Q: What does r²SCAN+rVV10 give for a (001)-oriented ferroelectric KNbO3 film (P4mm) sandwiched between short-circuited iridium-terminated IrAl(001) electrodes (film of 16 cation layers, bottom termination NbO2, top termination KO, CsCl-structure IrAl electrodes matched to the film lattice, ideal abrupt interfaces, single-domain, P directed away from the bottom interface, planes numbered from the bottom interface) (remark: not checked against measurements; the electrode is strained by up to 6.1%)?
A: The layer-averaged cation Bader charge (cation layer 13) is 2.85 e, the layer-averaged cation Bader charge (cation layer 14) is 0.83 e, the layer-averaged cation Bader charge (cation layer 15) is 2.78 e and the layer-averaged cation Bader charge (cation layer 16) is 0.78 e.